Simulation summary

Zn16Si16Sb31N(201) surface in C2, monoclinic by r2SCAN (remark: may be polar) -> surface energy σ 0.64 J/m2